Simulation summary

- Si(001)-(2×1):H, reaction Si3H8(g) + H* → SiH3* + Si2H6(g) (exchange with a surface group; the molecule's Si atom gives one of its own H atoms to the leaving group, and takes the surface's) at a surface Si atom, surface cell area 2.36 nm²: HSE06-D3(BJ)//r²SCAN+rVV10 (remark: not checked against measurements) E_ads before reaction (negative = bound) -0.66 eV, E(separated products) − E(separated reactants) -0.32 eV, reaction energy from separated reactants to adsorbed products, before desorption -0.71 eV, E_des (product) 0.39 eV